Computed values

SnPb3Se2Te2 [C2/m]
functional: DFT (r2SCAN)
remark: doubtful
mean electron mass: 0.14 m_e

laffittite (AgHgAsS3), biaxially strained by +1% in the (001) plane, cell otherwise fixed
functional: PBE+D3(BJ)
mean electron mass: 0.49 m_e

AgZn2GaO4 [P2/m, no. 10], [001] axis strained uniaxially by -1.2%
functional: DFT (PBEsol)
mean electron mass: 0.44 m_e

W2SSe3 [P3m1, no. 156], -1.5% [1-100] uniaxial strain, lateral dimensions fixed
functional: PBE+D3(BJ)
remark: doubtful
mean electron mass: 0.44 m_e

HfSi2N4 [R3m, no. 160], constrained to the GeSi2N4 lattice
functional: GFN1-xTB (tight binding)
mean electron mass: 2.46 m_e

TiSnS4 [P3m1, no. 156]
functional: DFT (r2SCAN)
mean electron mass: 0.90 m_e

SrTi2SnO6 [R32, no. 155]
functional: DFT (r2SCAN)
remark: doubtful
mean electron mass: 0.72 m_e

ScAl3O6 [Cm, no. 8], (100)-plane biaxial strain: -0.5%
functional: DFT (PBE)
remark: doubtful
mean electron mass: 1.75 m_e

YAlO3 [R-3, no. 148], 4.5 GPa
functional: DFT (PBEsol)
remark: doubtful
mean electron mass: 0.71 m_e

In2Ga6TeSe7 [P3m1, no. 156]
functional: r2SCAN+rVV10
mean electron mass: 0.12 m_e

CdSSe4 [Pmn2_1, no. 31]
functional: DFT (PBEsol)
remark: doubtful
mean electron mass: 0.41 m_e

Ga3AlO6 [Cm, no. 8], (100)-plane biaxial strain: +0.5%
functional: RPBE
mean electron mass: 0.27 m_e